DFT results

compound, system, functional, remark, segregation energy from the fifth atomic layer to the top atomic layer (a covered site) (negative if favourable) [eV], segregation energy from the fifth atomic layer to the top atomic layer (a threefold site) (negative if favourable) [eV], "E_seg (atomic layer 5 → 3, negative if favorable) [eV]"
H-precovered GaN(0001), "neutral B atom on Ga's site, H on three top atoms in four, 1.05 nm² cell", r2SCAN+rVV10, this method missed its lab check, -0.43, -1.04, -0.20